First-principles data

Formula & Symmetry & Method & Heat of formation [eV per atom] \\
\hline
BaBPO5 & P3221 & DFT-r2SCAN & -2.91 \\
Mo2O3 & P4/mbm & r²SCAN+rVV10 & -1.79 \\